Calculated properties

At the DFT-r2SCAN level, Sr2Zn3InAl4 [P-4m2] shows a single-crystal elastic constant C11 of 113 GPa, a single-crystal elastic constant C12 of 13.2 GPa, a single-crystal elastic constant C13 of 43.4 GPa, a single-crystal elastic constant C33 of 96.8 GPa, a single-crystal elastic constant C44 of 46.6 GPa and a single-crystal elastic constant C66 of 38.0 GPa. According to DFT-r2SCAN, Li4Tb3ErS8 [R-3m] has a formation energy of -2.12 eV atom⁻¹. According to DFT-HSE06, LaRhPtP2 [No. 129] has a calculated bandgap energy of 0.00 eV. According to r2SCAN+rVV10, CaLa2ZnN [No. 123] has an atomic volume of 24.8 Å^3/atom. According to DFT-r2SCAN, MgHf3Pd4 [P4/mmm] has an unscreened Drude plasma energy of 5.33 eV, a minimum unscreened ħω_p over polarizations of 5.22 eV, a lowest bulk plasmon energy of 12.14 eV, a plasmonic FOM (−Re ε/Im ε) at 633 nm of 0.56, a total solar absorptance of an opaque surface of 38 % and a light transmittance τv of a 10 nm layer of 50 %. According to DFT-r2SCAN, Hf3TaSb [No. 12] has an average interband ε₂ between 800 and 2500 nm of 36. At the r2SCAN shifted to the HSE06 gap level, NaCa2SbO [No. 123] shows a refractive index at 589 nm (E ⊥ c) of 2.83 and an index of refraction along c at a wavelength of 589 nm of 3.00. According to DFT-r2SCAN, Sr2MnPt4Ge3 [No. 115] has a formation energy of -0.84 eV atom⁻¹. According to r2SCAN+rVV10, Cs3VO3S [P21/m] has an atomic volume of 25.2 Å^3/atom. According to DFT-r2SCAN, CrPd6Cu [No. 123] (remark: metallic, and in good metals electrons carry most of the heat) has a bulk modulus divided by modulus of rigidity of 3.07, a vl of 4.78 km s⁻¹, a sound velocity vT (shear mode) of 2.28 km s⁻¹, a Debye-averaged speed of sound of 2.56 km s⁻¹, a TD of 313 K and a κ_min of 0.88 W m⁻¹ K⁻¹. At the r2SCAN+rVV10 level, DyNpPo4 [No. 44] shows a plasma energy ħω_p of 3.18 eV, a Fermi velocity vF (rms) of 5.65 ×10⁵ m/s, a ρλ of 35.8 ×10⁻¹⁶ Ω m², a min. plasma freq. of 1.22 eV, a largest principal plasma frequency of 5.01 eV and a figure of merit ρλ along the optimal transport axis of 19.2 ×10⁻¹⁶ Ω m². According to DFT-HSE06, BiSnIrO6 [No. 163] has a largest magnitude of the magnetisation integrated over one Ir-centred atomic sphere of 0.89 μ_B and a largest magnitude of the magnetisation integrated over one O-centred atomic sphere of 0.11 μ_B. According to r2SCAN+rVV10, UHBr2 [P63/mmc] has a DOS effective mass md* of the conduction band of 9.2 m₀, an effective conduction band density of states (300 K) of 6.9e+20 cm^-3, an energy separation to the next conduction band of the same spin of 0.00 eV, a mh* of 12 m₀, a valence-band density-of-states effective mass of 14 m₀ and an effective density of states for holes at room temperature of 1.3e+21 cm^-3. According to r2SCAN+rVV10, orthorhombic cesium lead bromide [No. 62] has an electron effective mass along the b axis of 0.30 m₀, an electron effective mass along the a axis of 1.4 m₀ and an electron effective mass along [001] of 9.9 m₀. According to DFT-r2SCAN, TiNb5C4 [No. 12] has a plasma energy ħω_p of 3.02 eV, a Fermi velocity vF (rms) of 3.45 ×10⁵ m/s, a ρλ of 21.0 ×10⁻¹⁶ Ω m², a min. plasma freq. of 2.21 eV, a largest principal plasma frequency of 3.54 eV and a figure of merit ρλ along the optimal transport axis of 15.7 ×10⁻¹⁶ Ω m². At the r2SCAN shifted to the HSE06 gap level, K3PaV2O8 [No. 12] shows a calculated absorption onset relative to the band gap of 0.14 eV, an E_onset (direct absorption, α = 10/μm) of 2.74 eV, a direct absorption coefficient at 589 nm of 0.00 per μm and a η_max of an ideal 0.5 μm thick solar cell (direct transitions only) of 8.4 %.